Calculated properties

Y5Mg3H6 (P4mm); r2SCAN; volumetric mass density 3.62 g/cc; decomposition energy (negative if stable) 13 meV per atom; cohesive energy of the solid 3.38 eV atom⁻¹; DOS at E_F 0.35 per eV per atom
trigonal LuTeCl (P3m1, no. 156); r2SCAN+rVV10; volumetric mass density 6.13 g/cc; decomposition energy (negative if stable) 129 meV per atom; cohesive energy of the solid 4.70 eV atom⁻¹
orthorhombic K2NaMnP2 (Ibam, no. 72); PBE; volumetric mass density 2.40 g/cc; decomposition energy (negative if stable) 34 meV per atom; cohesive energy of the solid 2.66 eV atom⁻¹; DOS at E_F 0.54 per eV per atom
tetragonal LiAg2PS4 (I-42m, no. 121); r2SCAN; volumetric mass density 3.72 g/cc; cohesive energy of the solid 3.33 eV atom⁻¹
monoclinic YTiTaO6 (Pc, no. 7); r2SCAN; volumetric mass density 6.52 g/cc; decomposition energy (negative if stable) 2 meV per atom; cohesive energy of the solid 7.24 eV atom⁻¹
rhombohedral SnTe (R3m, no. 160); r2SCAN+rVV10; volumetric mass density 6.40 g/cc; decomposition energy (negative if stable) -124 meV per atom; cohesive energy of the solid 3.27 eV atom⁻¹ [experiment: SnTe (Fm-3m): density = 6.45 g/cm³ (298 K), cohesive energy = 568 kJ/mol (heats of formation)]
hexagonal Cs3Nb2Cl9 (P6_3/mmc, no. 194); r2SCAN+rVV10; volumetric mass density 3.71 g/cc; decomposition energy (negative if stable) -13 meV per atom; cohesive energy of the solid 3.99 eV atom⁻¹
chalcopyrite ZnSiSb2; r2SCAN; volumetric mass density 5.10 g/cc; decomposition energy (negative if stable) 45 meV per atom; cohesive energy of the solid 2.84 eV atom⁻¹